Simulation summary

monoclinic InB<sub>3</sub>P<sub>3</sub>As (#8), biaxially strained by +1% in the (001) plane
functional: PBEsol
average DOS within approximately ±0.2 eV of the Fermi level: 0.052 states/eV per atom
E<sub>strained</sub> − E<sub>unstrained</sub>: 1.786 meV atom⁻¹
⟨σ<sub>∥</sub>⟩ (tension positive): 2.001 GPa

orthorhombic PtPd<sub>3</sub>Ni<sub>2</sub>Si<sub>3</sub> (#38)
functional: revTPSS
average DOS within approximately ±0.2 eV of the Fermi level: 0.239 states/eV per atom

hexagonal Hf<sub>4</sub>GaGeSi<sub>2</sub> (#187)
functional: HSE06
average DOS within approximately ±0.2 eV of the Fermi level: 0.349 states/eV per atom

SrNiGa6 (P4/mmm)
functional: LDA (VWN)
average DOS within approximately ±0.2 eV of the Fermi level: 0.287 states/eV per atom